Simulation summary

Formula, System, Theory, Calculated smallest direct gap [eV]
antifluorite Li2Se, biaxially strained by +1.5% in the (001) plane, HSE06@PBE, 4.265